1. O vacancy near the interface of m-HfO2(001) on a-SiO2, within a-SiO2, 3.4 Å beyond interface 1, first shell of 2 Si: hybrid DFT (HSE06) (remark: one site in one model; shallow levels aren't counted) stable charge with the Fermi level at the VBM of monoclinic HfO2 2 e, stable charge with the Fermi level at the CBM of monoclinic HfO2 0.00 e